Computed values

ZrVPt6 in P4/mmm, neutral Pt vacancy (next to 8 Pt and 4 Zr), 32-atom cell
functional: r2SCAN
electronic density of states near the Fermi level (within about 0.4 eV): 0.588 states/eV per atom
DOS spin polarization near EF: 43.85 %
largest local magnetic moment (spin contribution): 1.836 μ_B

Ni2B in I4/mcm
functional: TPSS
electronic density of states near the Fermi level (within about 0.4 eV): 0.632 states/eV per atom

Hf3Zr3In in P63/m, Ge substituting for In, 1 in 4
functional: PBEsol
electronic density of states near the Fermi level (within about 0.4 eV): 1.000 states/eV per atom

In1 Pd1 Ti1 in #189
functional: AM05
electronic density of states near the Fermi level (within about 0.4 eV): 0.796 states/eV per atom

S8 Zr5 in #166, Te at the S position (TeS) (4-fold site), 1 in every 32 substituted
functional: r2SCAN+SOC
remark: doubtful: the cells may differ in a second way, such as a distortion that only some of them made, so their differences needn't come from the stated change
electronic density of states near the Fermi level (within about 0.4 eV): 0.387 states/eV per atom

Al1 Ni7 in #225, neutral Ni-site vacancy (VNi) (next to 12 Ni), periodic cell with 32 atoms
functional: r2SCAN+rVV10
electronic density of states near the Fermi level (within about 0.4 eV): 0.932 states/eV per atom
DOS spin polarization near EF: -64.79 %
total spin moment per cell: 15.87 μ_B
largest local magnetic moment (spin contribution): 0.959 μ_B

Ir3 Si5 Y2 in #15, Al at the Si position (AlSi) (site 1 of 3), 1 in every 20 substituted
functional: HSE06
electronic density of states near the Fermi level (within about 0.4 eV): 0.296 states/eV per atom

yttrium disilicide in #191, Ge at the Si position (GeSi), 1 in every 16 substituted
functional: r2SCAN
electronic density of states near the Fermi level (within about 0.4 eV): 0.499 states/eV per atom

Al12 W1 in #204, Cd at the W position (CdW), 1 in every 4 substituted
functional: HISS
remark: doubtful
electronic density of states near the Fermi level (within about 0.4 eV): 0.227 states/eV per atom

Ga4 Ir2 Sr3 in #12, La at the Sr position (LaSr) (15-fold site), 1 in every 12 substituted
functional: SG4
electronic density of states near the Fermi level (within about 0.4 eV): 0.607 states/eV per atom

As2 Ga1 In5 Sb4 in #6, neutral In-site vacancy (VIn) (site 2 of 5), periodic cell with 24 atoms
functional: r2SCAN
electronic density of states near the Fermi level (within about 0.4 eV): 0.405 states/eV per atom

Au1 Ga1 Sc1 in #187, neutral Au-on-Sc antisite defect (AuSc) (site 2 of 2), periodic cell with 36 atoms
functional: HSE06
electronic density of states near the Fermi level (within about 0.4 eV): 0.341 states/eV per atom

ScCoH3 in Cmcm, neutral H interstitial, 40-atom cell
functional: HSE06
electronic density of states near the Fermi level (within about 0.4 eV): 0.095 states/eV per atom
DOS spin polarization near EF: 94.98 %
total spin moment per cell: 9 μ_B
largest local magnetic moment (spin contribution): 1.221 μ_B

Al1 Cu4 Zr1 in #216, Sn at the Al position (SnAl), 1 in every 4 substituted
functional: LDA
electronic density of states near the Fermi level (within about 0.4 eV): 0.614 states/eV per atom

C1 In2 Ni6 in #123, neutral Ni-site vacancy (VNi) (13-fold site), periodic cell with 36 atoms
functional: r2SCAN+rVV10
electronic density of states near the Fermi level (within about 0.4 eV): 0.613 states/eV per atom

Co2 Fe12 Ni1 Pt1 in #47
functional: PBEsol
electronic density of states near the Fermi level (within about 0.4 eV): 0.860 states/eV per atom
DOS spin polarization near EF: -27.44 %
largest local magnetic moment (spin contribution): 2.684 μ_B